{"formula": "O vacancy with added H and F near the interface of HfO2/SiO2 on Si0.75Ge0.25(001) strained to Si", "case": "0.1 Å from SiO2/Si0.75Ge0.25 interface 1 on the upper (001) face of Si0.75Ge0.25, within the amorphous SiO2", "xc": "HSE06", "remark": "one site in one model; not checked against measurements", "passivation energy relative to free H and F atoms (positive for binding), charge state 0 unchanged [eV]": 7.09, "binding energy (positive if bound) relative to a free H atom and a free F atom (Fermi level at the VBM of Si0.75Ge0.25) [eV]": 7.09, "binding energy (positive if bound) relative to a free H atom and a free F atom (Fermi level at mid-gap of Si0.75Ge0.25) [eV]": 7.09, "binding energy (positive if bound) relative to a free H atom and a free F atom (Fermi level at the CBM of Si0.75Ge0.25) [eV]": 7.09}